First-principles data

compound; space group; case; functional; remark; result
dissociative (e,2e) reaction of gas-phase ZnI yielding Zn⁺ and atomic I; -; -; B2GP-PLYP-D3(BJ)//ωB97X-D3(BJ); not checked against measurements; thermochemical threshold energy at 0 K 10.37 eV
amorphous indium zinc oxide with an atomic In:Zn ratio of 1:1; -; "H on metal at an O vacancy holding one H (charge -1; with two electrons trapped on metals)"; r²SCAN; "such values missed their lab check, which had only other elements; a learned potential made the glass; most sites may ionize in a larger cell; some sites aren't minima in HSE06; most sites are probably less stable than at charge +1"; "size of the quadrupole coupling C_Q of ²H (mean over 5 sites) 0.056 MHz; size of the quadrupole coupling C_Q of ²H (lowest of 5 sites) 0.039 MHz; size of the quadrupole coupling C_Q of ²H (highest of 5 sites) 0.073 MHz; scatter (1σ) of the size of the quadrupole coupling C_Q of ²H (over 5 sites) 0.015 MHz"
amorphous InGaZnO4 (cooled at 270 K/ps); -; O atom (bonded to 1 In, 2 Ga and 1 Zn at 1.84 to 2.29 Å), defect-free, quenched sample 1; r²SCAN with semicore states; "such values missed their lab check; a learned potential made the glass"; quadrupole coupling C_Q of ¹⁷O -1.95 MHz
amorphous Al2O3 with 7.2 OH groups/nm²; -; Si atom (bonded to 4 Br, and to O of the surface) of intact adsorbed SiBr4, coverage 0.90 per nm²; r²SCAN ΔSCF on r²SCAN+rVV10 geometries; "not checked against measurements; one small patch, and a learned potential made the glass; the surface is metastable, as it has a lower form; at best metastable, as a reacted form is lower"; "core-level Si 2p3/2 binding-energy shift (relative to Si bonded to 4 Br in gaseous SiBr4) -1.45 eV; initial-state part of the Si 2p3/2 shift (relative to Si bonded to 4 Br in gaseous SiBr4) -0.64 eV; final-state (screening) part of the Si 2p3/2 shift (relative to Si bonded to 4 Br in gaseous SiBr4) -0.81 eV"
bare W(110) surface; -; "tetrakis(dimethylamido)molybdenum adsorbed on a full inhibitor layer of bis(dimethylamino)dimethylsilane (bound by SiMe2(NMe2)2 → SiC4H12N* + C2H6N*; 1.3 per nm²), 1.48 nm² cell"; r²SCAN+rVV10; -; "shortest distance from the molecule's H to an inhibitor's H 2.16 Å; height of the precursor's Mo above the undisturbed layer's top heavy atom 3.4 Å; net Bader charge of the adsorbed molecule 0.13 e"
NH3* + Cl* → NH2* + HCl* step on the (100) surface of HfN with mixed Hf/N termination; -; -; RPBE//rev-vdW-DF2; "the program warned about an electronic state; freeing the products takes more than this barrier; a lower minimum lies just before the saddle; a reactant or product has no intact minimum"; activation barrier from the separately adsorbed reactants 2.15 eV
non-crystalline In–Ga–Zn oxide with [In]:[Ga]:[Zn] = 1:2:1; -; "Zn atom (neighbours O at 1.88, 1.92 and 2.00 Å; nearest metal Ga at 3.10 Å; 2.35 Å from the defect) at an O vacancy (charge +1; the missing O was bonded to 1 In, 1 Ga and 1 Zn; nearest metals Ga at 1.9 Å, Zn at 2.3 Å, In at 2.5 Å, Ga at 3.2 Å and Zn at 3.2 Å)"; LAK on r²SCAN geometries; "not checked against measurements; a learned potential made the glass; the isotropic part lacks core polarization; this form is never the stable one in HSE06"; "isotropic ⁶⁷Zn hyperfine coupling 6.6 MHz; principal ⁶⁷Zn hyperfine value (smallest in size) 4.5 MHz; principal ⁶⁷Zn hyperfine value (middle in size) 6.1 MHz; principal ⁶⁷Zn hyperfine value (largest in size) 9.1 MHz"
amorphous SiO2 with 4.1 OH/nm²; -; "reaction O-[C4H12NSi]* + Ru(EtCp)2 → O-Ru(EtCp)* + [C4H12NSi]EtCp (Ru(EtCp)2 = bis(ethylcyclopentadienyl)ruthenium) at a full inhibitor layer of bis(dimethylamino)dimethylsilane (bound by SiMe2(NMe2)2 + H* → SiC4H12N* + C2H7N; 2.1 per nm²), 1.45 nm² cell, gas at 10 Pa"; transition-state theory on ωB97M-V//r²SCAN+rVV10; "not checked against measurements; from a constrained structure, not a true saddle; one patch of a glass that a learned potential made; the slab has a lower form; with estimated vibrations"; log10 of the rate constant of the reaction from the adsorbed state in s⁻¹ (250 °C) -30.9
the gas-phase dissociation TaI⁻ → Ta + I⁻; -; -; ωB97M-V//ωB97X-D3(BJ); "not checked against measurements; includes a large, rough spin-orbit shift; an atom's spin-orbit lowering may be too small"; dissociation energy at 0 K 1.18 eV
layered h-GaN (constrained flat) with 6.25 cat.% Be and charge-compensating nitrogen vacancies (2.08% of N sites); -; stress-free, one quasi-random Ga45Be3N47 cell; r²SCAN+rVV10; the same calculation in HSE06 missed its lab check; computed band gap (counting any defect levels) 0.9 eV
MgAl2O4 spinel; Fd-3m, No. 227; point defect Ga_{Al}, with the pure elements as reservoirs; rev-vdW-DF2 with HSE06 band edges; not checked against measurements; "formation energy with Fermi level in mid gap 3.20 eV; most stable charge with Fermi level in mid gap 0.00 e"
gas-phase dissociation CuCp(NCMe)⁺ → Cu(NCMe)⁺ + Cp; -; NCMe: acetonitrile; ωB97M-V//ωB97X-D3(BJ); not checked against measurements; dissociation energy at 0 K 2.19 eV
bare Mo(110) surface; -; "MoCl5 adsorbed on a full inhibitor layer of butylphosphonic acid (bound by BuPO3H2 → PC4H10O3* + ½ H2; 5.9 per nm²), less one molecule per cell,, 1.54 nm² cell"; optB88-vdW//r²SCAN+rVV10; "not checked against measurements; the adsorbed precursor is ionized, so this holds only at about one per cell; the reference layer relaxed to a lower form"; molecular adsorption energy (negative if bound) -2.13 eV
gas-phase dissociative ionization e⁻ + SiH3(nBu) → SiH3⁺ + nBu + 2 e⁻; -; -; ωB97M-V//ωB97X-D3(BJ); not checked against measurements; thermochemical threshold energy at 0 K 11.63 eV
amorphous In-Ga-Zn oxide (In:Ga:Zn = 1:3:2); -; "H atom (neighbours Ga at 1.62 Å (which has 3 O); nearest O at 2.58 and 2.60 Å) at an O vacancy holding one H (charge 0; as H on metal; the missing O was bonded to 1 In and 3 Ga; nearest metals Ga at 1.7 Å, In at 2.2 Å, Ga at 2.3 Å, Ga at 2.4 Å and Ga at 3.0 Å)"; HSE06 on r²SCAN geometries; "a learned potential made the glass; this form is never the stable one in HSE06"; net s spin on the atom (in its PAW sphere) 0.023 electrons
Σ9 (114)[1-10] symmetric tilt grain boundary in fluorite NiSi2; -; -; RPBE; "not checked against measurements; a lower structure may exist; may depend on the cell's size"; grain boundary energy 0.716 J/m²
AlN(10-10) slab with a single H adsorbed on every top-layer N and a single NH2 on every top-layer Al; -; "band of the twist of NH2 bonded to Al and Hf (mixed with the wag of NH2 bonded to Al and Hf; one mode per cell) at the reacting site after the step N-H* + Hf(NMe2)4 → N-Hf(NMe2)3* + HNMe2, 0.9 nm² cell"; r²SCAN+rVV10; "not checked against measurements; noisy force constants; the product may have lower forms"; infrared intensity (per cell, field normal to the surface) 19 km/mol
Cu on Mo's site in amorphous Mo2C; -; mean over sites; r²SCAN; a learned potential made the glass; "Bader charge of Cu -0.13 e; Bader volume of Cu 12.1 Å³; magnetic moment of Cu 0.0 μB; distance from Cu to its nearest atom 2.15 Å"
bare Ru(0001) surface; -; "reaction Ru(EtCp)2 → C14H17Ru* + H* (by C-H scission; Ru(EtCp)2 = bis(ethylcyclopentadienyl)ruthenium) at a full inhibitor layer of 1,2-ethanedithiol (bound by ethanedithiol → C2H5S2* + ½ H2; 3.2 per nm²), less one molecule per cell,, 1.57 nm² cell"; rev-vdW-DF2//r²SCAN+rVV10; not checked against measurements; "transition-state energy (relative to the separated reactants) -0.37 eV; activation barrier (from the adsorbed state) 0.70 eV; shift of the transition-state energy by the inhibitor (inhibited less uninhibited surface, each at its best site) 1.47 eV; reaction energy (from the separated reactants to the adsorbed products) -1.11 eV"
MnCl2 (10-14) surface; -; reaction Mn* + 2 Cl* + CH4(g) → Mn vacancy + MnCl(CH3)(g) + HCl(g) at a top Mn atom (originally bonded to 5 Cl), 1.58 nm² cell; RPBE//r²SCAN+rVV10; r2SCAN+rVV10 missed its lab check on which materials etch; overall reaction energy per atom removed 3.07 eV
Al; Fm-3m, No. 225; in uniaxial strain normal to (111), lateral lattice held; GGA-PBEsol; -; "true tensile stress (at 1.2% tensile strain) 1.50 GPa; true tensile stress (at 3% tensile strain) 3.45 GPa; true tensile stress (at 6% tensile strain) 6.05 GPa; true tensile stress (at 9% tensile strain) 8.00 GPa; true tensile stress (at 12% tensile strain) 9.43 GPa; true tensile stress (at 15% tensile strain) 10.5 GPa"
pre-reaction complex of the gas-phase oxidative addition Co(CO)2(NO) + Si2H6 → Co(SiH3)2(CO)2(NO); -; singlet; r²SCAN-D4//ωB97X-D3(BJ); "not checked against measurements; spin-contaminated"; enthalpy at 298 K relative to the separated reactants -94.4 kJ/mol
one Ti atom on free-standing monolayer 1H-MoS2 with two S vacancies, one in each face and as close as they can be, at 4% biaxial tension; -; where it lands, in a periodic sheet of 79 atoms; r²SCAN+rVV10; -; "highest filled level relative to the vacuum (on the atom's side) -5.58 eV; lowest empty level relative to the vacuum (on the atom's side) -4.78 eV"
clean (100)-oriented TiN surface; -; "reaction MoCl5 → MoCl4* + Cl* at a full inhibitor layer of butanethiol (bound by BuSH → C4H9S* + ½ H2; 5.6 per nm²), less one molecule per cell,, 1.78 nm² cell"; optB88-vdW//r²SCAN+rVV10; "not checked against measurements; other bonds change too; the inhibitors move aside, over an unknown barrier; the reference layer relaxed to a lower form; the top may be a constrained point on the way into the layer"; "transition-state energy (relative to the separated reactants) 0.19 eV; shift of the transition-state energy by the inhibitor (inhibited less uninhibited surface, each at its best site) 5.26 eV"